Computed values

CuAlS2(110) [I-42d]/ZnGeP2(110) [I-42d] stack by r²SCAN+rVV10 with dielectric-dependent hybrid r²SCAN band edges (remark: not checked against measurements) → hole barrier from CuAlS2 into ZnGeP2 -0.79 eV, electron barrier from ZnGeP2 into CuAlS2 0.76 eV
junction between AlxGa1−xN (x = 0.3125) and In0.125Al0.625Ga0.25N (substrate: GaN(0001)) by HSE06 + spin-orbit coupling (remark: this method failed a lab check: barrier for holes) → hole barrier from Al0.3125Ga0.6875N into In0.125Al0.625Ga0.25N 0.038 eV
P63/mmc AuSn(10-11) on Fm-3m GeTe(100) by r²SCAN+rVV10 (remark: this method failed a lab check: work of separation) → work of separation per unit area 0.88 J/m^2
crystalline AuMo on amorphous HfO2 with 4.5 O/nm² between them by r²SCAN (remark: a learned potential made the glass) → metal work function after separation from the dielectric 5.819 eV, unrelaxed Wad 2.882 J/m^2
R-3m NaInS2(10-14) on F-43m GaAs(110) by r²SCAN+rVV10 → work of separation per unit area 0.50 J/m^2, closest atomic contact across the interface 2.47 Å, interface dipole (ID) -0.98 eV
Pm-3m MgAg(111) on R-3m Sr2NBr(0001) by r²SCAN+rVV10 (remark: this method failed a lab check: work of separation) → work of separation per unit area 0.42 J/m^2
amorphous SiO2/largely crystalline HfO2 stack with an Ag–C oxide layer, 75% Ag and 25% C by r²SCAN with HSE06's opening (remark: a learned potential made the glass) → computed band gap of the slab 3.303 eV
I-42d ZnSnAs2(100) on I-42d CdGeAs2(100), fit 3 by r²SCAN+rVV10 with HSE06 band edges (remark: not checked against measurements) → hole barrier from ZnSnAs2 into CdGeAs2 0.02 eV, electron barrier from CdGeAs2 into ZnSnAs2 0.21 eV
TiC(100) [Fm-3m]/MgO(100) [Fm-3m] stack by r²SCAN+rVV10 → closest atomic contact across the interface 2.25 Å, interface dipole (ID) 1.54 eV
bilayer NbFeTe2 by r²SCAN+rVV10 (remark: this method failed a lab check: work of separation) → separation energy per unit area 0.354 J/m^2
aluminum contact on silicon, Al(001)/Si(001), with carbon replacing silicon at the interface, 2D concentration of 1.69×10¹⁴ atoms per cm² by HSE (remark: an idealized interface; the same calculation in r2SCAN failed its lab check) → Schottky barrier height for electrons 0.86 eV, Schottky barrier height for holes 0.29 eV
amorphous Hf0.9Nb0.1O2.05 gate dielectric on 4H-SiC by r²SCAN (remark: a learned potential made the glass) → gate insulator density ρ_ins 8.284 g/cm^3, ion-clamped dielectric constant of the insulator 4.141